Calculated properties

Calculations on CdInSbSe in R3m with PET-OMAD-S (machine-learned potential) (remark: without LO-TO splitting) yield a top optical phonon of 187 cm⁻¹. With PET-OMAD-S (machine-learned potential), we obtain for normal spinel Mg₂SnO₄ a mean lattice thermal conductivity at 300 K of 26.42 W/(m K) and a mean lattice thermal conductivity at 300 K with a single isotope of each element of 27.69 W/(m K). Calculations on B₇NAs₆ in #119 with GFN1-xTB (tight binding) yield a volume of 12.0 Å³ per atom. Calculations on intermetallic Rh₄Ni in #87 with DFT-PBEsol yield a density of states within about 0.2 eV of the Fermi level of 1.494 states/eV per atom, a shear modulus (Hill average) of 148.3 GPa, a Young's modulus (Hill average) of 378.6 GPa, an elastic constant C11 of 449.1 GPa, an elastic constant C12 of 185.5 GPa and an elastic constant C13 of 214.0 GPa. Calculations on RbK2NaBr4 in P2/m (on the lattice of RbK2NaI4) with HSE12s yield a calculated smallest direct gap of 4.900 eV. Calculations on aluminum tin selenide (Al₂SnSe) in #122 with PET-OMAD-S (machine-learned potential) yield a shear modulus (Hill average) of 22.44 GPa, a Young's modulus (Hill average) of 58.32 GPa, an elastic constant C11 of 68.41 GPa, an elastic constant C12 of 41.16 GPa, an elastic constant C13 of 36.93 GPa and an elastic constant C33 of 69.08 GPa. Calculations on copper zinc indium selenide (Cu₂ZnIn₂Se₅) in #8 with r²SCANh yield a volume of 24.1 Å³ per atom. Calculations on In2Ga2As3Sb in P3m1 (at 0.5 GPa) with GFN1-xTB (tight binding) yield a volume of 26.4 Å³ per atom. With DFT-PBEsol, we obtain for L12 PtCu₃ (remark: without LO-TO splitting) a top optical phonon of 240 cm⁻¹. With DFT-HSE06, we obtain for rock-salt PbSe in Fm-3m a calculated band gap of 0.71 eV. Experiment gives PbSe (Fm-3m) a band gap of 0.28 eV (cubic). Calculations on barium strontium sulfide (BaSr₃S₄) in #123 with DD-r²SCANH yield a calculated smallest direct gap of 4.133 eV. With MACE-MPA-0 (machine-learned potential), we obtain for MgTiTa in P4/nmm a bulk modulus of 73 GPa. Calculations on intermetallic HfTiAl₂ in #123 with r²SCAN+SOC yield a density of states within about 0.2 eV of the Fermi level of 0.723 states/eV per atom and a mean Fermi velocity of 4.483 10⁵ m/s. With DFT-PBEsol, we obtain for strontium hafnium copper arsenide (SrHfCuAs₂) in #119 (remark: without LO-TO splitting) a top optical phonon of 231 cm⁻¹. Calculations on Lu₂Si₂O₇ in #227 with DFT-r2SCAN yield a lowest optical phonon at the zone centre (negative if imaginary) of 43.44 cm⁻¹, a mean electronic relative permittivity of 3.817, a long-wavelength refractive index (mean over directions) of 1.954 and a birefringence (extraordinary less ordinary index) of 0.000. As measured, Lu2Si2O7 (C2/m) has a refractive index of 1.74 (Ce-doped). Calculations on magnesium cadmium selenide (MgCdSe₂) in #160 (uniaxially strained by -2.4% along [0001]) with DFT-r2SCAN yield an energy relative to the unstrained cell of 3.150 meV/atom and a uniaxial stress, positive in tension of -1.447 GPa.